crystal	method	remark	result
crystalline HfTi on amorphous Al2O3	r2SCAN with HSE06 band edges	a learned potential made the glass; doubtful	p-type Schottky barrier 4.758 eV
monolayer antimonene on Cu(111)	r2SCAN+rVV10	-	unrelaxed W_sep 1.229 J/m2; height of the monolayer above the substrate surface 2.398 Å; work function Φ of the contact 5.029 eV; E_vac(with sheet) − E_vac(without sheet) -0.837 eV
Ti3AlN(100) [Pm-3m] on top of CoAl(110) [Pm-3m]	r2SCAN+rVV10	-	work of separation 3.58 J/m2; shortest distance across the interface 2.40 Å; contact potential difference (CPD) -0.87 eV
HfZrO4(001) [P-1] [baddeleyite (001)]/Bi4Ge3O12(100) [I-43d] heterojunction	r2SCAN+rVV10 with HSE06 band edges	-	valence-band offset (HfZrO4 minus Bi4Ge3O12) -0.65 eV